Computed values

Task: estimate the scalar-relativistic r²SCAN result for an isolated pair of neutral N and Al atoms (lowest electronic state found, relative to the separate atoms) (remark: not checked against measurements).
Answer: E_int at R = 0.3 Å 979.6 eV, E_int at R = 0.35 Å 679.5 eV, E_int at R = 0.4 Å 480.1 eV, E_int at R = 0.45 Å 345.8 eV, E_int at R = 0.5 Å 254.0 eV and E_int at R = 0.6 Å 145.1 eV

Task: estimate the scalar-relativistic CCSD(T) result for a pair of neutral S and Pd atoms in vacuum (lowest-energy electronic solution found, vs. two non-interacting atoms) (remark: not checked against measurements).
Answer: E_int at R = 0.6 Å 770.8 eV, E_int at R = 0.7 Å 468.9 eV, E_int at R = 0.8 Å 285.7 eV, E_int at R = 0.9 Å 170.2 eV, E_int at R = 1 Å 102.1 eV and E_int at R = 1.1 Å 62.00 eV

Q: What does scalar-relativistic CCSD(T) give for a pair of neutral Rb and In atoms in vacuum (lowest-energy electronic solution found, vs. two non-interacting atoms) (remark: not checked against measurements)?
A: The E_int at R = 0.4 Å is 5169.7 eV, the E_int at R = 0.45 Å is 3643.8 eV, the E_int at R = 0.5 Å is 2650.0 eV, the E_int at R = 0.6 Å is 1518.8 eV, the E_int at R = 0.7 Å is 920.1 eV and the E_int at R = 0.8 Å is 560.4 eV.

Q: What does scalar-relativistic ωB97M-V give for the isolated neutral Os–Os diatomic system (lowest-energy electronic solution found, vs. two non-interacting atoms) (remark: not checked against measurements)?
A: The E_int at R = 0.45 Å is 7592.6 eV, the E_int at R = 0.5 Å is 5331.6 eV, the E_int at R = 0.6 Å is 2693.6 eV, the E_int at R = 0.7 Å is 1471.3 eV, the E_int at R = 0.8 Å is 838.4 eV and the E_int at R = 0.9 Å is 490.1 eV.